| Compound | Case | Method | Remark | Initial-state O 1s core-level binding energy shift relative to the O average in the defect-free film [eV] | O 1s binding energy shift in the initial-state approximation, relative to the same atom without the defect [eV] |
|---|---|---|---|---|---|
| low-density non-crystalline InGaZnO4 (mass density 4.75 g/cm³) | O atom (bonded to 1 In and 2 Ga; 2.45 Å from the defect) at an O vacancy (charge 0; the missing O was bonded to 1 In and 2 Ga; nearest metals Ga at 1.5 Å, In at 1.9 Å, Ga at 2.7 Å, Zn at 3.2 Å and Zn at 3.3 Å) | r²SCAN | not checked against measurements; a learned potential made the glass; with the core hole its sign may differ | 0.07 | 0.07 |